First-principles data

Task: estimate the SevenNet-0 (machine-learned potential) result for the (010) face of TaNbAsP (space group Imm2, #44) (3.4 Å slab).
Answer: surface energy 1.54 J m-2

Q: What does r²SCAN give for a neutral Si vacancy (site 4 of 6) in Si₆Ge₅Sn (space group P1, #1) (24-atom cell, chemical potentials of the pure elements) (remark: doubtful)?
A: The defect formation enthalpy ΔH_f is 2.06 eV.

Q: What does r²SCAN give for the (001) face of rutile ruthenium(IV) oxide (15.5 Å slab)?
A: The DOS near E_F (about ±0.2 eV) is 0.431 states/eV per atom.

Q: What does GGA-PBEsol give for TaGeSi (space group C2, #5)?
A: The shortest interatomic distance is 2.561 Å.

Task: estimate the PET-MAD-S 1.6+D3(BJ) (machine-learned potential) result for ZnGeBr₆ (space group R3, #146).
Answer: bulk modulus B_0 19 GPa

Task: estimate the PBE+D3(BJ) result for a 2D form of Bi₂Te₂S (space group R3m, #160) (1 monolayer).
Answer: average distance from each atom to its closest neighbor 2.969 Å, thickness d from the bottommost to the topmost atom 7.315 Å and lattice parameter a 4.238 Å

Task: estimate the SevenNet-l3i5 (machine-learned potential) result for the (112̄0) face of ordered K₀.₅Na₀.₅F (space group R3̄m, #166) (7.0 Å slab).
Answer: surface energy 0.41 J m-2

Q: What does DFT-LDA give for the (001) surface of NiH (space group Fm-3m) (9.2 Å film) (remark: doubtful)?
A: The DOS near E_F (about ±0.2 eV) is 0.513 states/eV per atom.

Q: What does GGA-PBE give for a neutral Ni vacancy in breithauptite (NiSb) (space group P63/mmc) (48-atom cell, Sb-rich)?
A: The defect formation enthalpy ΔH_f is 0.10 eV.

Task: estimate the PBE+D3(BJ) result for an Al-on-Sn substitution in ordered Sn₀.₂₅Si₀.₇₅C (space group P4̄3m, #215) (site fraction 1/8).
Answer: calculated widest DOS gap near the Fermi level E_F 1.760 eV and calculated energy separation between the highest filled and lowest empty states 0.000 eV

Task: estimate the GGA-PBE result for a B-on-N substitution (next to 4 Hf and 2 Ti) in HfTi₂N₃ (space group I4/mmm, #139) (site fraction 1/15).
Answer: DOS near E_F (about ±0.4 eV) 0.386 states/eV per atom

Q: What does MACE-MPA-0 (machine-learned potential) give for TiAlO3 (space group R3c)?
A: The mean atomic volume is 9.6 Å^3/atom.

Q: What does PW91 give for the (010) face of ordered Ta₀.₅Nb₀.₅P₂ (space group Cm, #8) (8.1 Å slab)?
A: The electron work function is 4.25 eV.

Task: estimate the GGA-PBEsol result for an O-on-N substitution in TaMoN (space group P4/nmm, #129) (site fraction 1/8).
Answer: ΔE_sub -0.65 eV

Q: What does revPBE give for the (110) surface of W6Mo (space group C2/m) (8.6 Å film)?
A: The electron work function is 4.12 eV.

Q: What does GGA-PBEsol give for the (10-10) surface of hcp Cu (space group P63/mmc) (10.9 Å film)?
A: The DOS near E_F (about ±0.2 eV) is 0.361 states/eV per atom.